crystal & case & functional & remark & result \\
\hline
β-Si3N4(0001) with 6.0 NH2 and 6.0 NH per nm² & N atom (in C7H14HfN3; bonded to 2 C and Hf; accepting an H bond from N) of the adsorbed product of the step N-Hf(C5H5)(NMe2)2* + N2H4 → N-Hf(C5H5)(NMe2)(NHNH2)* + HNMe2 (earlier: HfCp(NMe2)3 binds at N-H and loses NMe2 as HNMe2), coverage 0.67 per nm² & r2SCAN ΔSCF on r2SCAN+rVV10 geometries & its lab check passed, but had no case like this; the product may have lower forms & core-level N 1s binding energy (from the vacuum level of the adsorbate-free surface, calibrated to one measured line) 401.65 eV; core-level N 1s binding-energy shift (relative to the substrate's own line) 1.23 eV; initial-state part of the N 1s shift (relative to the substrate's own line) 0.91 eV; final-state (screening) part of the N 1s shift (relative to the substrate's own line) 0.32 eV \\
dried amorphous SiO2, with strained, exposed Si and 1.4 free OH per nm² & N atom (in C9H24N3Zr; bonded to 2 C and Zr; N-C 1.44 to 1.45 Å, N-Zr 2.04 Å) of reacted Zr(NEtMe)4 (split into C9H24N3Zr (on O and Si) and C3H8N (on Si)), coverage 0.69 per nm² & HSE06 ΔSCF on r2SCAN+rVV10 geometries & its lab check passed, but had no case like this; one small patch, and a learned potential made the glass; the surface is metastable, as it has a lower form; other products may be lower & core-level N 1s binding energy (from the vacuum level of the adsorbate-free surface, calibrated to one measured line) 402.95 eV \\